First-principles data

dissociation of adsorbed NiCl2 into NiCl* and Cl* on Ni-terminated δ-Ni2Si(100) (lattice parameters b < a < c) bearing 11.5 H atoms per nm², simulation cell of 1.05 nm² in the surface plane | harmonic transition-state theory on optB88-vdW//rev-vdW-DF2 (remark: the same calculation in rev-vdW-DF2 missed its lab check on clean surfaces' barriers) | log10 of the forward rate constant in s⁻¹ (200 °C): 9.7 | log10 of the forward rate constant in s⁻¹ (300 °C): 10.2 | log10 of the forward rate constant in s⁻¹ (400 °C): 10.6 | log10 of the reaction probability per collision from the gas (300 °C, if the layer doesn't block it): 0.0